Within ωB97M-V//ωB97X-D3(BJ), the reaction ScCl$_2$(NiPr$_2$)(g) → ScCl$_2$(g) + NiPr$_2$(g) (remark: not checked against measurements) is found to have a 0 K bond dissociation energy of 3.95 eV.

Within ωB97M-V//ωB97X-D3(BJ), the gas-phase dissociation W(CO)4(thf) → W(CO)3(thf) + CO (thf: tetrahydrofuran) (remark: not checked against measurements) is found to have a 0 K bond dissociation energy of 1.78 eV.

Within r2SCAN-D4//ωB97X-D3(BJ), the gas-phase dissociation NiF(iPr-amd) → Ni(iPr-amd) + F (iPr-amd: N,N'-diisopropylacetamidinato) (remark: not checked against measurements) is found to have a 0 K bond dissociation energy of 5.30 eV.

the gas-phase dissociation Co(NH2)(chd) → Co(chd) + NH2 (chd: 1,3-cyclohexadiene) was studied in CCSD(T)//ωB97X-D3(BJ) (remark: not checked against measurements; a ground state's spin is unsure; spin-contaminated), where its 0 K bond dissociation energy equals 3.61 eV.

Within PBE0-D3(BJ)//ωB97X-D3(BJ), the gas-phase dissociation YCl3(PMe3) → YCl2(PMe3) + Cl (remark: not checked against measurements) is found to have a 0 K bond dissociation energy of 5.72 eV.

Within PBE0-D3(BJ)//ωB97X-D3(BJ), the gas-phase dissociation AsMe2(NHtBu) → AsMe(NHtBu) + CH3 (remark: not checked against measurements) is found to have a 0 K bond dissociation energy of 2.53 eV.

the gas-phase dissociation AsCl2(NHtBu) → AsCl2 + NHtBu was studied in CCSD(T)//ωB97X-D3(BJ) (remark: not checked against measurements), where its 0 K bond dissociation energy equals 2.88 eV.

Within CCSD(T)//ωB97X-D3(BJ), the gas-phase dissociation BCl2(OSiMe3) → BCl(OSiMe3) + Cl (remark: not checked against measurements) is found to have a 0 K bond dissociation energy of 5.13 eV.

Within r2SCAN-D4//ωB97X-D3(BJ), the gas-phase dissociation Te(NH2)(NEt2) → Te(NH2) + NEt2 (remark: not checked against measurements) is found to have a 0 K bond dissociation energy of 1.57 eV.

Within ωB97M-V//ωB97X-D3(BJ), the gas-phase dissociation YH(OiPr)2 → YH(OiPr) + OiPr (remark: not checked against measurements) is found to have a 0 K bond dissociation energy of 5.04 eV.

Within CCSD(T)//ωB97X-D3(BJ), the reaction TaF$_5$(NH$_3$)(g) → TaF$_5$(g) + NH$_3$(g) (remark: not checked against measurements) is found to have a 0 K bond dissociation energy of 1.34 eV.

Within PBE0-D3(BJ)//ωB97X-D3(BJ), the gas-phase dissociation LaCl3(NMe3) → LaCl3 + NMe3 (remark: not checked against measurements) is found to have a 0 K bond dissociation energy of 1.48 eV.

Within r2SCAN-D4//ωB97X-D3(BJ), the gas-phase dissociation LaH(iPr)2 → La(iPr)2 + H (remark: not checked against measurements) is found to have a 0 K bond dissociation energy of 2.87 eV.

Within r2SCAN-D4//ωB97X-D3(BJ), the gas-phase dissociation Mg(OH)(dmap) → Mg(dmap) + OH (dmap: 1-dimethylamino-2-propoxo) (remark: not checked against measurements) is found to have a 0 K bond dissociation energy of 4.72 eV.

the gas-phase dissociation TeMe(NHtBu) → Te(NHtBu) + CH3 was studied in CCSD(T)//ωB97X-D3(BJ) (remark: not checked against measurements), where its 0 K bond dissociation energy equals 2.15 eV.

the gas-phase dissociation Y(NH2)(OEt)2 → Y(OEt)2 + NH2 was studied in ωB97M-V//ωB97X-D3(BJ) (remark: not checked against measurements), where its 0 K bond dissociation energy equals 4.10 eV.

the gas-phase dissociation CoCp(C2Me2)(CO) → Co(C2Me2)(CO) + Cp (C2Me2: 2-butyne) was studied in B2GP-PLYP-D3(BJ)//ωB97X-D3(BJ) (remark: not checked against measurements; the double hybrid and the other functionals disagree; spin-contaminated; an electronic state is unsure), where its 0 K bond dissociation energy equals 4.77 eV.

Within ωB97M-V//ωB97X-D3(BJ), the gas-phase dissociation MoO2(NH2)(iPr-amd) → MoO2(iPr-amd) + NH2 (iPr-amd: N,N'-diisopropylacetamidinato) (remark: not checked against measurements) is found to have a 0 K bond dissociation energy of 2.67 eV.

the gas-phase dissociation LaH(NMe2)2 → LaH(NMe2) + NMe2 was studied in CCSD(T)//ωB97X-D3(BJ) (remark: not checked against measurements), where its 0 K bond dissociation energy equals 3.62 eV.

the gas-phase dissociation CrO2H(NMe2) → CrO2H + NMe2 was studied in B2GP-PLYP-D3(BJ)//ωB97X-D3(BJ) (remark: not checked against measurements; the double hybrid and the other functionals disagree; spin-contaminated), where its 0 K bond dissociation energy equals 5.96 eV.

the gas-phase dissociation La(iPr-fmd)3 → La(iPr-fmd)2 + iPr-fmd (iPr-fmd: N,N'-diisopropylformamidinato) was studied in PBE0-D3(BJ)//ωB97X-D3(BJ) (remark: not checked against measurements), where its 0 K bond dissociation energy equals 4.84 eV.

Within ωB97M-V//ωB97X-D3(BJ), the gas-phase dissociation SeMePh → SePh + CH3 (remark: not checked against measurements) is found to have a 0 K bond dissociation energy of 2.47 eV.

Within PBE0-D3(BJ)//ωB97X-D3(BJ), the gas-phase dissociation YCl2(OtBu) → YCl(OtBu) + Cl (remark: not checked against measurements) is found to have a 0 K bond dissociation energy of 5.20 eV.

the gas-phase dissociation TeCl(NEt2) → TeCl + NEt2 was studied in r2SCAN-D4//ωB97X-D3(BJ) (remark: not checked against measurements), where its 0 K bond dissociation energy equals 1.77 eV.